First-principles data

Formula & Space group & Case & Functional & Result & lab value \\
\hline
hexagonal Cu$_{2}$S & P6$_{3}$/mmc, no. 194 & - & HSE06+D3 & ΔE$_{f}$ -0.13 eV atom⁻¹ & formation enthalpy = -19 kcal/mol, or -0.275 eV/atom (II, 298 K) \\
orthorhombic Fe$_{3}$Te & Pmmn, no. 59 & double counting: fixed, bands: r2scan, kelvin: 600, wavelength: 5000 & r²SCAN+DMFT at 600 K with no U on the anions and a fixed double counting, paramagnetic, from the conductivity under 0.5 eV & plasma energy ħω_p from σ$_{1}$(ω) below 0.5 eV in dynamical mean-field theory 3.53 eV & - \\